First-principles data

* clean monoclinic HfO2(-111) slab, C atom (bonded to 3 H and N; C-N 1.43 Å) of intact adsorbed Ta(NMe2)5, coverage 0.76 × 10¹⁴ cm⁻²: PBEsol ΔSCF on r2SCAN+rVV10 geometries (remark: not checked against measurements; partly dissociated, with a bond stretched by over 18%) shift of the C 1s binding energy relative to C bonded to 3 H and N in gaseous Ta(NMe2)5 0.15 eV
* clean Ru(0001), C atom (bonded to H and 2 C, and to Ru of the surface; one of 4 alike) of intact adsorbed CpH, coverage 0.99 × 10¹⁴ cm⁻²: PBEsol ΔSCF on r2SCAN+rVV10 geometries (remark: not checked against measurements) core-level C 1s binding-energy shift (relative to C bonded to H and 2 C in gaseous CpH, a mean over 4 such atoms, after adding the adsorbate-free surface's work function) -0.99 eV
* SiO2 on 4H-SiC(1-100), C atom (bonded to 3 Si at 1.78 to 1.80 Å; 3.3 Å from the defect's centre; 1.2 Å into the 4H-SiC from the interface) at interstitial C (charge 0; 1.1 Å into the amorphous SiO2 from the interface) in a stack: PBEsol ΔSCF on HSE06 geometries (remark: atoms' shifts narrowly missed their lab check; one small model of the interface) C 1s CLS vs. the mean BE inside defect-free 4H-SiC -1.57 eV, C 1s binding energy shift due to initial-state effects, relative to the line averaged over the 4H-SiC interior before the defect is introduced -1.42 eV, screening contribution to the C 1s binding-energy shift, referenced to the average peak position inside the 4H-SiC without the defect -0.15 eV
* clean Cu(111), C atom (in C2H5N; bonded to 3 H and N) of the adsorbed product of the step NMe2* → MeN=CH2* + H* (earlier: NMe2 is adsorbed alone), coverage 1.14 × 10¹⁴ cm⁻²: r2SCAN ΔSCF on r2SCAN+rVV10 geometries (remark: not checked against measurements; the product may have lower forms) core-level C 1s binding-energy shift (relative to C bonded to 3 H and N in gaseous HNMe2, after adding the adsorbate-free surface's work function) -0.57 eV, initial-state part of the C 1s shift (relative to C bonded to 3 H and N in gaseous HNMe2, after adding the adsorbate-free surface's work function) 1.84 eV, final-state (screening) part of the C 1s shift (relative to C bonded to 3 H and N in gaseous HNMe2, after adding the adsorbate-free surface's work function) -2.41 eV